squaric acid (C4H2O4)
functional: r²SCAN+rVV10
distance to the next valence band: 0.00 eV

BaP2TeO8 (C2/m)
functional: r2SCAN
mean electron mass: 2.00 m_e

Pu3I3Cl5 (P-62m)
functional: r²SCAN+U
calculated band gap: 0.00 eV

In5IrLa (P4/mmm)
functional: r2SCAN
colour CIELAB (L*): 80
colour CIELAB (a*): 0.00
colour CIELAB (b*): 1
colour CIELAB (C*): 1

Tb3SiBr3 (I4132)
functional: r²SCAN+rVV10
field gradient Vzz (Si): -0.08 ×10²¹ V/m²
field gradient's asymmetry (Si): 0.00
field gradient Vzz (Br): 6.27 ×10²¹ V/m²
field gradient's asymmetry (Br): 0.07
quadrupole coupling size (Br): 46.8 MHz
highest NQR line (Br): 23.4 MHz

In2ZnAg2S5 (Cm)
functional: r2SCAN
field gradient Vzz (Zn): 3.26 ×10²¹ V/m²
field gradient's asymmetry (Zn): 0.97
quadrupole coupling size (Zn): 9.62 MHz
highest NQR line (Zn): 2.56 MHz

U2LiRb3S6 (C2/m)
functional: r²SCAN+rVV10
sizes of spin moments (with spin-orbit coupling, U): 1.79 μB
net spin moment (with spin-orbit coupling): 3.76 μB per formula unit

Al4PtRu2Ni (R-3m)
functional: r2SCAN
unscreened plasma energy of free electrons: 4.46 eV
least unscreened plasma energy over polarisations: 4.25 eV
lowest plasmon: 20.73 eV
sunlight absorbed by an opaque piece: 47 %
daylight through a 10 nm film: 30 %
width of hyperbolic range: 0.00 eV

K2FeBr4 (P-1)
functional: r²SCAN+U+rVV10 shifted to the HSE06 gap
refractive index at 589 nm (at 17° from b): 1.73
refractive index at 589 nm (nearly perpendicular to the bc plane): 1.75
refractive index at 589 nm (at 18° from c): 1.76

Rh4TiLa2As3 (P-4m2)
functional: r2SCAN
mean Bader basin volume (La): 20.6 Å³
mean Bader basin volume (Ti): 11.2 Å³
mean Bader basin volume (Rh): 19.3 Å³
mean Bader basin volume (As): 18.5 Å³

Ni9SiSb2 (P4/mmm)
functional: r2SCAN
states at the Fermi level per eV per atom of its element (Ni 3d): 0.67
states at the Fermi level per eV per atom of its element (Si 3p): 0.25
states at the Fermi level per eV per atom of its element (Sb 5s): 0.018
states at the Fermi level per eV per atom of its element (Sb 5p): 0.51

CaU2O6 (Immm)
functional: r²SCAN+U
hole mass (along a): 3.6 m_e
hole mass (along b): 32 m_e
hole mass (along c): 42 m_e

FeScBC (P4/nmm)
functional: r2SCAN
elastic constant (C11): 278 GPa
elastic constant (C12): 136 GPa
elastic constant (C13): 75.8 GPa
elastic constant (C33): 354 GPa
elastic constant (C44): 88.8 GPa
elastic constant (C66): 160 GPa

Zr4GaN3 (P63/mmc)
functional: r2SCAN
resistivity times mean free path along worst axis: 26.8 ×10⁻¹⁶ Ω m²

In5Te6 (C2/m)
functional: r²SCAN+rVV10
shear modulus: 23.0 GPa
Young's modulus: 58.7 GPa
Poisson ratio: 0.28
density: 6.65 g/cm³
hydrostatic bulk modulus: 43.6 GPa
universal anisotropy index: 0.26

Cs5Se3 (I4/m)
functional: r²SCAN+rVV10
mean Bader basin volume (Cs): 38.1 Å³
mean Bader basin volume (Se): 44.7 Å³